crystal, space group, system, method, remark, result
LaIrAs₂, R-3m, -, GAM, doubtful, density of states within about 0.2 eV of the Fermi energy 0.065 states/eV per atom
BaSrCuGe, -, "film with its surfaces parallel to the (11-20) planes, thickness ≈ 9 Å, indices referred to the ordered cell", r2SCAN meta-GGA, -, density of states within about 0.2 eV of the Fermi energy 0.594 states/eV per atom
Sc₂Zr₂Ag(110), I4/mmm, 6.7 Å thick, DFT (PBEsol), -, density of states within about 0.2 eV of the Fermi energy 1.275 states/eV per atom
BaLaAu₄, -, "film with its surfaces parallel to the (11-20) planes, thickness ≈ 7 Å, indices referred to the ordered cell, Ag substituted for the outermost Au", HSE06 hybrid DFT, doubtful, density of states within about 0.2 eV of the Fermi energy 0.455 states/eV per atom
ThAsS, P4/nmm, "(101) surface, 3.6 Å film", HSE06 hybrid DFT, -, density of states within about 0.2 eV of the Fermi energy 0.694 states/eV per atom
Pd₇CuAs₂(100), I4/mmm, 5.9 Å thick, HSE06 hybrid DFT, -, density of states within about 0.2 eV of the Fermi energy 0.270 states/eV per atom
YTi₂Ga₂(100), I4/mmm, 4.0 Å thick, DFT-LDA, -, density of states within about 0.2 eV of the Fermi energy 1.323 states/eV per atom; spin polarisation in the vicinity of the Fermi level 17.09 %; highest spin magnetic moment among all atomic sites 1.011 μB
Ti₃In₂Se₆(010), C2/m, 10.6 Å thick, GAM, -, density of states within about 0.2 eV of the Fermi energy 0.608 states/eV per atom
Sc₂Rh₄ZnSn(10-10), R-3m, 3.8 Å thick, HSE06 hybrid DFT, -, density of states within about 0.2 eV of the Fermi energy 0.265 states/eV per atom
Ir₂Al₈Ge(010), C2/m, 7.1 Å thick, r2SCAN meta-GGA, -, density of states within about 0.2 eV of the Fermi energy 0.368 states/eV per atom
Pd₂ZnIn(110), Fm-3m, 6.7 Å thick, r²SCAN+D3(BJ), -, density of states within about 0.2 eV of the Fermi energy 0.382 states/eV per atom
Au₅Cu₄Ge(101), P4/mmm, 9.2 Å thick, DFT (PBEsol), doubtful, density of states within about 0.2 eV of the Fermi energy 0.309 states/eV per atom
ScAsTe(100), P4/nmm, 9.7 Å thick, DFT-LDA, -, density of states within about 0.2 eV of the Fermi energy 0.477 states/eV per atom
Fe₂Ir(001), Cmcm, 4.0 Å thick, DFT (PBEsol), not the ground state; doubtful, density of states within about 0.2 eV of the Fermi energy 1.552 states/eV per atom; highest spin magnetic moment among all atomic sites 2.687 μB
LaUAs₂, P4/mmm, -, r2SCAN meta-GGA, -, density of states within about 0.2 eV of the Fermi energy 1.045 states/eV per atom; ⟨vF⟩ 1.629 10⁵ m/s; spin polarisation in the vicinity of the Fermi level 79.85 %; highest spin magnetic moment among all atomic sites 2.458 μB
Nb₂W(001), I4/mmm, 4.9 Å thick, HSE03, doubtful, density of states within about 0.2 eV of the Fermi energy 0.854 states/eV per atom
Ag2Cu5, I4/mmm, -, vdW-DF2, -, density of states within about 0.2 eV of the Fermi energy 0.279 states/eV per atom
WP2, Cmc21, "(100) surface, 6.3 Å film", r2SCAN meta-GGA, -, density of states within about 0.2 eV of the Fermi energy 0.582 states/eV per atom
MgZrAg, P4/nmm, -, DFT (PBEsol), -, density of states within about 0.2 eV of the Fermi energy 0.398 states/eV per atom
BaUTe₄(100), C2/m, 18.4 Å thick, DFT-LDA, -, density of states within about 0.2 eV of the Fermi energy 1.779 states/eV per atom; spin polarisation in the vicinity of the Fermi level 93.37 %; highest spin magnetic moment among all atomic sites 2.138 μB
CaPd₄In₂, -, "film with its surfaces parallel to the (100) planes, thickness ≈ 8 Å, indices referred to the ordered cell, Tl substituted for the outermost In", DFT (PBEsol), doubtful, density of states within about 0.2 eV of the Fermi energy 0.467 states/eV per atom
Zr₂NbIn(110), P4/mmm, 7.5 Å thick, rMS-RPBEl, -, density of states within about 0.2 eV of the Fermi energy 1.167 states/eV per atom
ScNbSi, I4/mmm, -, mBEEF, -, density of states within about 0.2 eV of the Fermi energy 1.005 states/eV per atom
TiNi₂Al₅(100), I4/mmm, 3.9 Å thick, HSE06 hybrid DFT, -, density of states within about 0.2 eV of the Fermi energy 0.593 states/eV per atom
MgIn₂As₂, -, "film with its surfaces parallel to the (10-10) planes, thickness ≈ 10 Å, indices referred to the ordered cell, Ga substituted for the outermost In", r2SCAN meta-GGA, doubtful, density of states within about 0.2 eV of the Fermi energy 0.553 states/eV per atom
Mg₃RhCu₂In₃(10-10), P-62m, 6.6 Å thick, r2SCAN meta-GGA, -, density of states within about 0.2 eV of the Fermi energy 0.401 states/eV per atom
BaSi₂, -, "film with its surfaces parallel to the (010) planes, roughly 8 Å in thickness, outermost Ba sites occupied by Ca", SCAN+rVV10, -, density of states within about 0.2 eV of the Fermi energy 0.369 states/eV per atom
YAg₂GaAl(100), P4/nmm, 8.3 Å thick, DFT (PBEsol), -, density of states within about 0.2 eV of the Fermi energy 0.655 states/eV per atom
BaAu2GaGe, P4/nmm, -, DFT-LDA, -, density of states within about 0.2 eV of the Fermi energy 0.458 states/eV per atom
Ag₈Cu, -, "film with its surfaces parallel to the (001) planes, ~11 Å slab cut parallel to {311} of the cubic parent structure, with Zn occupying the outermost Ag sites", DFT (PBEsol), -, density of states within about 0.2 eV of the Fermi energy 0.338 states/eV per atom
Ti₆N₅(110), C2/m, 12.8 Å thick, BEEF-vdW, -, density of states within about 0.2 eV of the Fermi energy 0.526 states/eV per atom
Hf₄AlP(100), I422, 13.1 Å thick, HISS, -, density of states within about 0.2 eV of the Fermi energy 0.362 states/eV per atom